First-principles data

Formula & Case & Functional & Remark & Result \\
\hline
H-terminated GaN(000-1) & neutral O atom on N's site, 0.75 ML H coverage, 1.05 nm² surface cell & r²SCAN+rVV10 & this method missed its lab check; its electronic state is in doubt; the polar slab has an unscreened field & segregation energy from the fifth atomic layer to the top atomic layer (a threefold site) (negative if favourable) -0.82 eV \\
H-terminated GaN(0001) & neutral Mg atom on Ga's site, 0.75 ML H coverage, 1.05 nm² surface cell & RPBE//r²SCAN+rVV10 & r2SCAN+rVV10 missed its lab check; the polar slab has an unscreened field & segregation energy from the fifth atomic layer to the top atomic layer (a threefold site) (negative if favourable) -0.24 eV; relative energy of the impurity in the third vs. the fifth atomic layer (negative if the third is more stable) -0.01 eV \\